First-principles data

Task: estimate the LMBJ result for TlAgGeF₆ (space group P312) (-1.5% (0001) biaxial strain).
Answer: theoretical E_gap 5.1 eV

Task: estimate the hybrid DFT (HSE06) result for NaSbO2 (space group C2/c).
Answer: theoretical E_gap 2.3 eV

Q: What does HSEsol give for intermetallic Ru₅Pt₃ (space group Amm2)?
A: The theoretical E_gap is 0.0 eV.

Q: What does DFT (r2SCAN) give for Bi₃YO₄Se₂ (space group Amm2) (under biaxial strain of +1% in the (001) plane, other dimensions fixed)?
A: The theoretical E_gap is 1.7 eV.